hydroxylated α-cristobalite SiO2(101) (single silanols, 4.9 OH/nm²), surface O atom (bonded to Si, and to Ge of the adsorbate; 0.1 Å above the adsorbate-free surface's top heavy atom) beside the adsorbed product of the step O-Ge(OEt)3* + Sb(SiMe3)3 → O-Ge(OEt)2(Sb(SiMe3)2)* + SiMe3(OEt) (earlier: Ge(OEt)4 binds at O-H and loses OEt as EtOH), coverage 0.61 per nm² by r²SCAN ΔSCF on r²SCAN+rVV10 geometries (remark: its lab check passed, but had no case like this; the product may have lower forms; less sure, as electrons probably drifted into a level that the hole pulls down) -> O 1s core-level binding energy (CLBE, from the surface's pre-adsorption vacuum level, aligned to one measured peak) 537.22 eV, O 1s binding energy shift relative to the substrate peak -0.76 eV, final-state relaxation term in BE(O 1s) − BE(substrate O 1s) -0.71 eV
monoclinic HfO2(-111) hydroxylated to 2.3 bridged and 2.3 terminal OH groups/nm², surface O atom (bonded to 3 Hf, and to Hf of the adsorbate; 1.0 Å below the adsorbate-free surface's top heavy atom) beside the adsorbed product of the step O-H* + O-Hf(OtBu)3* → (O)2Hf(OtBu)2* + tBuOH (earlier: Hf(OtBu)4 binds at O-H and loses OtBu as tBuOH), coverage 0.76 per nm² by HSE06 ΔSCF on r²SCAN+rVV10 geometries (remark: its lab check passed, but had no case like this; the product may have lower forms) -> O 1s core-level binding energy (CLBE, from the surface's pre-adsorption vacuum level, aligned to one measured peak) 535.39 eV, O 1s binding energy shift relative to the substrate peak 0.19 eV